compound & symmetry & case & theory & calculated bandgap energy [eV] \\
\hline
Si5C & I-4m2, no. 119 & at the lattice parameters of Ge5C & DFT (r2SCAN) & 0.00 \\